{"compound": "amorphous In-Zn-O with In:Zn = 1:3", "system": "H atom (neighbours Zn at 1.63 Å (which has 3 O), Zn at 1.70 Å (3 O); nearest O at 2.42 and 2.44 Å) at interstitial H (charge 0; as H on metal; nearest metals Zn at 1.6 Å, Zn at 1.7 Å, Zn at 2.8 Å, In at 2.9 Å and Zn at 3.4 Å)", "method": "DFT (r2SCAN)", "remark": "a learned potential made the glass; the structure isn't a minimum in HSE06; this form is never the stable one in HSE06", "net s spin on the atom (in its PAW sphere) [electrons]": 0.079}
{"compound": "low-density a-InGaZnO4 (ρ = 5.24 g/cm³)", "system": "In atom (neighbours O at 2.06, 2.06, 2.08 and 2.12 Å; nearest metal Zn at 3.17 Å; 3.74 Å from the defect) at an O vacancy (charge +1; the missing O was bonded to 1 In, 1 Ga and 1 Zn; nearest metals Ga at 1.5 Å, Zn at 2.0 Å, In at 2.4 Å, Zn at 3.0 Å and In at 3.6 Å)", "method": "LAK on r²SCAN geometries", "remark": "a learned potential made the glass; this form is never the stable one in HSE06", "net s spin on the atom (in its PAW sphere) [electrons]": 0.003, "net p spin on the atom (in its PAW sphere) [electrons]": 0.002, "net d spin on the atom (in its PAW sphere) [electrons]": 0.001}
{"compound": "a-In–Ga–Zn–O with cation ratio In:Ga:Zn = 1:1:4", "system": "Ga atom (neighbours O at 1.84, 1.90 and 1.94 Å; nearest metal Zn at 2.76 Å; 1.66 Å from the defect) with the most spin in its sphere at an O vacancy (charge +1; the missing O was bonded to 1 Ga and 3 Zn; nearest metals Ga at 1.7 Å, Zn at 1.7 Å, Zn at 2.2 Å, Zn at 2.6 Å and Zn at 2.9 Å)", "method": "HSE06 on r²SCAN geometries", "remark": "a learned potential made the glass; this form is never the stable one in HSE06", "net s spin on the atom (in its PAW sphere) [electrons]": 0.130, "net p spin on the atom (in its PAW sphere) [electrons]": 0.132, "net d spin on the atom (in its PAW sphere) [electrons]": 0.003}
{"compound": "amorphous In-Ga-Zn oxide (In:Ga:Zn = 2:1:1)", "system": "In atom (neighbours O at 2.14, 2.18, 2.19, 2.20, 2.27 and 2.29 Å; nearest metal Ga at 3.02 Å; 3.91 Å from the defect) at an O vacancy (charge +1; the missing O was bonded to 2 In and 1 Ga; nearest metals In at 1.9 Å, Ga at 2.2 Å, In at 2.2 Å, Zn at 3.8 Å and In at 3.9 Å)", "method": "LAK on r²SCAN geometries", "remark": "a learned potential made the glass; this form is never the stable one in HSE06", "net s spin on the atom (in its PAW sphere) [electrons]": -0.001, "net p spin on the atom (in its PAW sphere) [electrons]": -0.001, "net d spin on the atom (in its PAW sphere) [electrons]": 0.000}
{"compound": "a-In–Ga–Zn–O with cation ratio In:Ga:Zn = 1:2:1", "system": "Zn atom (neighbours O at 1.91, 1.92 and 2.09 Å; nearest metal Zn at 2.92 Å; 1.76 Å from the defect) at an O vacancy (charge +1; the missing O was bonded to 1 Ga and 3 Zn; nearest metals Zn at 1.8 Å, Zn at 1.8 Å, Zn at 2.1 Å, Ga at 2.7 Å and In at 3.5 Å)", "method": "LAK on r²SCAN geometries", "remark": "a learned potential made the glass; it may ionize in a larger cell; this form is never the stable one in HSE06", "net s spin on the atom (in its PAW sphere) [electrons]": 0.046, "net p spin on the atom (in its PAW sphere) [electrons]": 0.044, "net d spin on the atom (in its PAW sphere) [electrons]": 0.005}
{"compound": "amorphous In-Ga-Zn oxide (In:Ga:Zn = 3:1:1)", "system": "In atom (neighbours O at 2.11, 2.13, 2.15 and 2.21 Å; nearest metal Zn at 2.98 Å; 2.12 Å from the defect) at an O vacancy (charge +1; the missing O was bonded to 3 In; nearest metals In at 1.9 Å, In at 2.1 Å, In at 2.7 Å, Zn at 3.2 Å and In at 3.6 Å)", "method": "HSE06 on r²SCAN geometries", "remark": "a learned potential made the glass; this form is never the stable one in HSE06", "net s spin on the atom (in its PAW sphere) [electrons]": 0.060, "net p spin on the atom (in its PAW sphere) [electrons]": 0.068, "net d spin on the atom (in its PAW sphere) [electrons]": 0.010}
{"compound": "amorphous In-Ga-O with In:Ga = 1:5", "system": "O atom (neighbours Ga at 1.85 Å (which has 4 O), Ga at 1.88 Å (4 O), In at 2.12 Å (6 O); 2.48 Å from the defect) at an O vacancy (charge +1; the missing O was bonded to 1 In and 2 Ga; nearest metals In at 2.0 Å, Ga at 2.0 Å, Ga at 3.1 Å, Ga at 3.1 Å and Ga at 3.5 Å)", "method": "DFT (r2SCAN)", "remark": "a learned potential made the glass; this form is never the stable one in HSE06", "net s spin on the atom (in its PAW sphere) [electrons]": 0.005, "net p spin on the atom (in its PAW sphere) [electrons]": 0.043}
{"compound": "amorphous Ga2O3", "system": "O atom (neighbours Ga at 1.85 Å (which has 4 O), Ga at 1.86 Å (5 O), Ga at 2.11 Å (6 O); 2.23 Å from the defect) at an O vacancy (charge +1; the missing O was bonded to 4 Ga; nearest metals Ga at 1.7 Å, Ga at 2.1 Å, Ga at 2.2 Å, Ga at 2.3 Å and Ga at 3.3 Å)", "method": "DFT (r2SCAN)", "remark": "a learned potential made the glass; this form is never the stable one in HSE06", "net s spin on the atom (in its PAW sphere) [electrons]": 0.008, "net p spin on the atom (in its PAW sphere) [electrons]": 0.056}
{"compound": "a-In–Ga–Zn–O with cation ratio In:Ga:Zn = 4:1:1", "system": "O atom (neighbours Ga at 1.82 Å (which has 3 O), In at 2.15 Å (5 O), In at 2.24 Å (6 O), In at 2.37 Å (6 O); 4.18 Å from the defect) at an O vacancy holding one H (charge 0; as H on metal; the missing O was bonded to 3 In and 1 Ga; nearest metals In at 2.1 Å, In at 2.4 Å, Ga at 2.6 Å, In at 3.0 Å and In at 3.0 Å)", "method": "HSE06 on r²SCAN geometries", "remark": "a learned potential made the glass; this form is never the stable one in HSE06", "net s spin on the atom (in its PAW sphere) [electrons]": 0.004, "net p spin on the atom (in its PAW sphere) [electrons]": 0.050}
{"compound": "amorphous Ga-Zn oxide (Ga:Zn = 1:1)", "system": "Ga atom (neighbours O at 1.82, 1.83, 1.88 and 1.91 Å; nearest metal Zn at 3.03 Å; 4.11 Å from the defect) at an O vacancy holding one H (charge 0; as H on metal; the missing O was bonded to 1 Ga and 3 Zn; nearest metals Zn at 2.0 Å, Zn at 2.0 Å, Ga at 2.0 Å, Zn at 2.1 Å and Zn at 3.6 Å)", "method": "DFT (r2SCAN)", "remark": "a learned potential made the glass; this form is never the stable one in HSE06", "net s spin on the atom (in its PAW sphere) [electrons]": 0.004, "net p spin on the atom (in its PAW sphere) [electrons]": 0.005, "net d spin on the atom (in its PAW sphere) [electrons]": 0.003}
{"compound": "amorphous In-Zn-O with In:Zn = 1:1", "system": "O atom (neighbours Zn at 1.97 Å (which has 3 O), Zn at 2.03 Å (4 O), In at 2.13 Å (5 O), In at 2.22 Å (6 O); 2.93 Å from the defect) at an O vacancy (charge +1; the missing O was bonded to 1 In and 2 Zn; nearest metals Zn at 1.7 Å, Zn at 1.9 Å, In at 2.1 Å, Zn at 3.4 Å and Zn at 3.5 Å)", "method": "HSE06 on r²SCAN geometries", "remark": "a learned potential made the glass; this form is never the stable one in HSE06", "net s spin on the atom (in its PAW sphere) [electrons]": 0.003, "net p spin on the atom (in its PAW sphere) [electrons]": 0.039}
{"compound": "a-In–Ga–Zn–O with cation ratio In:Ga:Zn = 2:1:2", "system": "H atom (neighbours Zn at 1.75 Å (which has 4 O), Zn at 1.82 Å (3 O); nearest O at 2.33 and 2.44 Å) with the most spin in its sphere at interstitial H (charge 0; as H on metal; nearest metals Zn at 1.7 Å, Zn at 1.8 Å, In at 2.9 Å, In at 3.3 Å and In at 3.5 Å)", "method": "DFT (r2SCAN)", "remark": "a learned potential made the glass; the structure isn't a minimum in HSE06; this form is never the stable one in HSE06", "net s spin on the atom (in its PAW sphere) [electrons]": 0.193}